PET-MAD-S 1.6 (machine-learned potential) gives AlAs2Ga2Sb (space group I-4m2, no. 119) a Voigt–Reuss–Hill shear modulus of 37.46 GPa, a Young's modulus (Voigt–Reuss–Hill average) of 93.54 GPa, a second-order elastic constant C11 of 118.1 GPa, a second-order elastic constant C12 of 23.42 GPa, a second-order elastic constant C13 of 44.81 GPa and a second-order elastic constant C33 of 95.28 GPa.
MACE-MPA-0 (machine-learned potential) gives Cu2GaO4Sc (space group P312, no. 149) an incompressibility of 132 GPa.